Simulation summary

compound, space group, theory, remark, mixing energy relative to Ta₄SeS₁₁ and Nb₄SeS₁₁ in the Pm structure [meV/atom]
monoclinic Nb₂Ta₂SeS₁₁, Pm, PET-OMat-S (machine-learned potential), doubtful: it includes the strain energy of another functional's geometry, 0.747